Computed values

SrAuBi (space group F-43m) was studied in r2SCAN, where its DOS near EF (about ±0.4 eV) equals 0.128 states/eV per atom. MoSe2 (space group Pa-3) was studied in HSE06, where its DOS near EF (about ±0.4 eV) equals 0.055 states/eV per atom, its spin polarization near EF equals -50.17 % and its largest atomic spin magnetic moment equals 2.142 μB. A Pb atom occupying an Ag lattice site in Co2NiAg (space group I4/mmm) (substituted fraction x = 1/9) was studied in r2SCAN-L, where its DOS near EF (about ±0.4 eV) equals 1.071 states/eV per atom, its spin polarization near EF equals -70.54 % and its largest atomic spin magnetic moment equals 1.853 μB. A Ta atom occupying a Zr lattice site in CrB-type ZrAl (space group Cmcm) (substituted fraction x = 1/12) was studied in r2SCAN+SOC, where its DOS near EF (about ±0.4 eV) equals 0.631 states/eV per atom. Within r2SCAN, a Rh atom occupying an Ir lattice site in YIrAsO (space group P4/nmm) (substituted fraction x = 1/8) is found to have a DOS near EF (about ±0.4 eV) of 0.302 states/eV per atom. Within LDA, an Ag atom occupying an Al lattice site in H-phase Ti2AlN (doped with 25% silver) is found to have a DOS near EF (about ±0.4 eV) of 0.502 states/eV per atom. A neutral missing Sn atom in La2Y2Sn2O (space group I4/mmm) (35 atoms per supercell) was studied in SCAN+rVV10, where its DOS near EF (about ±0.4 eV) equals 0.812 states/eV per atom. Within r2SCAN+D3(BJ), Ti8AlS9 (space group Cc) (mid pair) is found to have a DOS near EF (about ±0.4 eV) of 0.356 states/eV per atom. Mg15Sc (space group P-6m2) was studied in SCAN+rVV10, where its DOS near EF (about ±0.4 eV) equals 0.471 states/eV per atom. Neutral antisite La on the Ir sublattice in La8Ir3Te4Se (space group R-3m) (32 atoms per supercell) was studied in r2SCAN, where its DOS near EF (about ±0.4 eV) equals 0.713 states/eV per atom. Within PBEsol, neutral interstitial Nb in Ti4NbAl5 (space group Cm) (30 atoms per supercell) (remark: doubtful: a label or description may not fit the structure that was computed) is found to have a DOS near EF (about ±0.4 eV) of 0.760 states/eV per atom. Neutral antisite Ni on the Ru sublattice in RuNi6Cu (space group P4/mmm) (32 atoms per supercell) was studied in r2SCAN, where its DOS near EF (about ±0.4 eV) equals 1.009 states/eV per atom, its spin polarization near EF equals -46.45 %, its net magnetic moment of the simulation cell (spin only) equals 21.29 μB and its largest atomic spin magnetic moment equals 1.606 μB. NbIr (space group Pmma) was studied in TM, where its DOS near EF (about ±0.4 eV) equals 0.866 states/eV per atom. Within HISS, a neutral As vacancy (site 1 of 2) in GaAl2N2As (space group P3m1) (48-atom cell) is found to have a DOS near EF (about ±0.4 eV) of 0.097 states/eV per atom. Within r2SCAN, a Zr atom occupying a Hf lattice site in Mg2HfIn (space group P4/mmm) (substituted fraction x = 1/8) is found to have a DOS near EF (about ±0.4 eV) of 0.421 states/eV per atom. Within HSE12s, neutral interstitial Sr in SrRh6Sn3As (space group P-6m2) (33 atoms per supercell) is found to have a DOS near EF (about ±0.4 eV) of 0.291 states/eV per atom. Within vdW-DF3-opt1, Zr2Ti3V3N4 (space group Pm) is found to have a DOS near EF (about ±0.4 eV) of 0.654 states/eV per atom. Neutral antisite Sn on the Pd sublattice in Sc3Pd2NiSn3 (space group P-62m) (27 atoms per supercell) was studied in BEEF-vdW, where its DOS near EF (about ±0.4 eV) equals 0.504 states/eV per atom. Within r2SCAN, a La atom occupying a Mo lattice site in VMoO5 (space group P4/n) (substituted fraction x = 1/4) is found to have a DOS near EF (about ±0.4 eV) of 0.159 states/eV per atom, a spin polarization near EF of 47.74 %, a net magnetic moment of the simulation cell (spin only) of 0.963 μB and a largest atomic spin magnetic moment of 0.152 μB. Within AM05, a Zn atom occupying a Si lattice site in Co2FeSi (space group Fm-3m) (substituted fraction x = 1/8) is found to have a DOS near EF (about ±0.4 eV) of 1.000 states/eV per atom, a spin polarization near EF of -61.29 %, a net magnetic moment of the simulation cell (spin only) of 42.68 μB and a largest atomic spin magnetic moment of 2.753 μB. A Sn atom occupying an In lattice site (site 3 of 3) in Au5Ag6In3 (space group P3m1) (doped with 11.1% tin) was studied in optPBE-vdW, where its DOS near EF (about ±0.4 eV) equals 0.298 states/eV per atom. A neutral missing Ag atom (next to 2 Ag and 10 Pt) in Pt13Ag3 (space group Amm2) (32 atoms per supercell) was studied in PBEsol, where its DOS near EF (about ±0.4 eV) equals 1.234 states/eV per atom. Within BEEF-vdW, Ca2Zn4AlGe3 (space group P-4m2) is found to have a DOS near EF (about ±0.4 eV) of 0.201 states/eV per atom. Within HISS, an O atom occupying a N lattice site (next to 6 Zr) in ordered Hf0.25Zr0.75N (space group P4/mmm) (substituted fraction x = 1/16) is found to have a DOS near EF (about ±0.4 eV) of 0.284 states/eV per atom.